formula & space group & theory & remark & result \\
\hline
1L-CaI2/1L-HfS3 & - & r²SCAN+rVV10 with HSE06 band edges & this method failed a lab check: barrier for holes & hole barrier from the lower sheet into the upper 0.528 eV \\
Tc3Ti deposited on amorphous ZrO2 & - & r²SCAN with HSE06 band edges & a learned potential made the glass; doubtful & hole barrier 3.83 eV \\
Al(110) [Fm-3m] deposited on CsF(110) [Fm-3m], coincidence cell 4 & - & r²SCAN+rVV10 & this method failed a lab check: work of separation & work of separation 0.581 J/m² \\
SrZrO3(100) [Pm-3m] deposited on Ag2SiS3(001) [P21/c] & - & r²SCAN+rVV10 with HSE06 band edges & - & valence offset (film less substrate) -0.723 eV; conduction offset (film less substrate) 1.62 eV \\
CdRh2Si & P4/mmm, tetragonal & r2SCAN & - & net magnetic moment 0.0 μB/atom \\
In2Se3-tet on CdI2 & - & r²SCAN+rVV10 with HSE06 band edges & - & electron barrier from the lower sheet into the upper -0.445 eV \\
1L-LaOCl/1L-BiITe & - & r²SCAN+rVV10 with HSE06 band edges & - & electron barrier from the lower sheet into the upper 2.45 eV \\
TiN(100) [Fm-3m] on top of HfGeO4(001) [I41/a] & - & r²SCAN+rVV10 with HSE06 band edges & this method failed a lab check: a barrier's change between two metals on one substrate & electron barrier 1.08 eV; hole barrier 5.17 eV \\